Simulation summary

RPBE//rev-vdW-DF2 gives the reaction C2* → 2 C* on Ru(0001) precovered with 11.8 F per nm² (simulation cell of 1.02 nm² in the surface plane) (remark: the barrier may be too high, as the path starts above the reactants' lowest state) a transition-state energy relative to the separately adsorbed products of 1.87 eV and a change in apparent activation energy relative to the clean surface, both measured from the gas phase of 3.36 eV. optB88-vdW//rev-vdW-DF2 gives the reaction C2* → 2 C* on Mo(110) precovered with 10.7 O per nm² (simulation cell of 1.12 nm² in the surface plane) (remark: the same calculation in rev-vdW-DF2 missed its lab check on clean surfaces' barriers; the layer has a lower arrangement that the search missed; the layer rearranges into a higher form than its reference, and a lower one may exist) a transition-state energy relative to the separately adsorbed products of 2.19 eV and a change in apparent activation energy relative to the clean surface, both measured from the gas phase of 1.03 eV. optB88-vdW//rev-vdW-DF2 gives the reaction CuCl* → Cu* + Cl* on Al-terminated θ-CuAl2(001) precovered with 15.7 Al per nm² (1.46 nm² cell) (remark: the same calculation in rev-vdW-DF2 missed its lab check on clean surfaces' barriers; the surface itself rearranges; an adsorbed state may be short-lived) a transition-state energy relative to the separately adsorbed products of 0.46 eV. rev-vdW-DF2 gives the elementary step NH₂* → NH* + H* on NH-precovered Rh(111) (7.9 NH/nm²) (simulation cell of 1.01 nm² in the surface plane) (remark: this method missed its lab check on clean surfaces' barriers; the barrier may be too high, as the path starts above the reactants' lowest state) a transition-state energy relative to the separately adsorbed products of 0.85 eV and a change in apparent activation energy relative to the clean surface, both measured from the gas phase of 1.55 eV.